Simulation summary

* OSG network (SiCOH) of composition Si22C22O33H66 with as many CH3 groups as silicon atoms, one Ne atom, min.-energy site, 1 cell, d(center–nearest atom) = 2.48 Å in pristine glass, min. contact d(Ne···H) = 2.69 Å: PBE0-D3(BJ) on r2SCAN+rVV10 geometries (remark: not checked against measurements; the glass is a bond-switching model) solution energy (relative to the free gas, negative if bound) -0.06 eV
* ZrN (Fm-3m), W replacing Zr (W_Zr): optB86b-vdW on r2SCAN geometries (remark: not checked against measurements) dissolution energy of W with elemental bulk W and Zr as reference states 3.81 eV
* extra Cd atom in fluorosilicate glass (SiOF) with 7% F, q = +2, EF = Eg/2 above the VBM, average of the lowest-energy sites of all cells: DD-PBE0 on r2SCAN geometries (remark: not checked against measurements; the glass is a bond-switching model) solution energy relative to a free Cd atom 0.76 eV
* non-crystalline TiO2, one H2O molecule, min.-energy site, 1 cell, d(center–nearest atom) = 2.32 Å in pristine glass, min. contact d(H···O) = 1.95 Å: r2SCAN+rVV10 (remark: not checked against measurements; a learned potential made the glass; for the intact gas, which may also react with the glass) solution energy (relative to the free gas, negative if bound) -1.04 eV, zero-point vibrational energy (ZPVE) correction to the solution energy 0.13 eV
* a-C:H with a hydrogen content of 36 at.% (simulation cell C96H54), one H2 molecule, min.-energy site, 1 cell, d(center–nearest atom) = 2.58 Å in pristine glass, min. contact d(H···H) = 2.43 Å: r2SCAN on r2SCAN+rVV10 geometries (remark: not checked against measurements; the glass is a bond-switching model) solution energy (relative to the free gas, negative if bound) -0.05 eV
* non-crystalline SiBCN with 8 atom % H (represented by Si28B24N54C8H10), one He atom, min.-energy site, 1 cell, d(center–nearest atom) = 2.6 Å in pristine glass, min. contact d(He···H) = 2.60 Å: r2SCAN on r2SCAN+rVV10 geometries (remark: not checked against measurements; the glass is a bond-switching model) solution energy (relative to the free gas, negative if bound) 0.01 eV
* one extra Rh atom in amorphous SiC:H containing 42% H, net charge 0, mean of per-cell minimum-energy sites: r²SCAN (remark: not checked against measurements; the glass is a bond-switching model; charge or spin leaves the guest in some cells) formation energy in the Rh-rich limit (bulk Rh reference) 0.66 eV, solution energy relative to a free Rh atom -4.75 eV
* an extra Zn atom in amorphous SiO2, charge +1, Fermi level at mid-gap, mean over cells' lowest sites: PBEsol on r2SCAN geometries (remark: not checked against measurements; a learned potential made the glass) formation energy in the Zn-rich limit (bulk Zn reference) 2.34 eV, solution energy relative to a free Zn atom 0.76 eV
* Ti5Si3 (P63/mcm), W replacing Ti (W_Ti), lowest-energy inequivalent site, rich limits bounded by the elemental phases or spontaneous vacancy formation, competing compounds not considered: r²SCAN (remark: not checked against measurements) W impurity formation energy in the Ti-rich limit, referenced to bulk W 0.50 eV, W impurity formation energy in the Si-rich limit, referenced to bulk W -0.80 eV
* Mo (Im-3m), Nb on Mo's site: optB86b-vdW on r2SCAN geometries (remark: not checked against measurements) Nb defect formation energy (reference: elemental bulk Nb) -0.37 eV
* V (Im-3m), C trapped at a vacancy, C neighboring 6 V, incl. vacancy formation, μ_C from CH4 with H2 as product: PBEsol on rescaled r2SCAN geometries (remark: not checked against measurements; run without spin, though r2SCAN would give the crystal moments) E_sol (no ZPE) 2.44 eV, solution energy E_sol with r²SCAN ZPE 1.90 eV
* hydrogenated amorphous silicon carbonitride (SiCN:H) with 21% H (modelled as Si46N32C26H28), one H2O molecule, at one cell's lowest site, centred 2.02 Å from the nearest atom of the undisturbed glass, closest contact H to H 1.67 Å: r2SCAN+rVV10 (remark: not checked against measurements; the glass is a bond-switching model; bonds of the glass change; for the intact gas, which may also react with the glass) solution energy (relative to the free gas, negative if bound) -1.25 eV, zero-point vibrational energy (ZPVE) correction to the solution energy 0.09 eV
* interstitial Mg atom in normal-density a-SiO2 generated by bond switching, net charge 0, mean of per-cell minimum-energy sites: PBEsol on r2SCAN geometries (remark: not checked against measurements; the glass is a bond-switching model) formation energy in the Mg-rich limit (bulk Mg reference) 0.54 eV, solution energy relative to a free Mg atom -1.17 eV
* Rh (Fm-3m), interstitial I, most stable site, I next to 6 Rh, I taken from HI with release of H2: r²SCAN (remark: not checked against measurements; the small cell strains the interstitial, raising its energy) E_sol (no ZPE) 8.47 eV, ZPE-corrected solution energy 8.50 eV
* interstitial Ru in amorphous TiB2, relaxed from the largest voids, site-averaged: PBEsol on r2SCAN geometries (remark: not checked against measurements; a learned potential made the glass; the glass settled further at some sites) formation energy in the Ru-rich limit (bulk Ru reference) -1.16 eV
* HfN (Fm-3m), Na interstitial (Na_i): PBEsol on r2SCAN geometries (remark: not checked against measurements) Na defect formation energy (reference: elemental bulk Na) 9.90 eV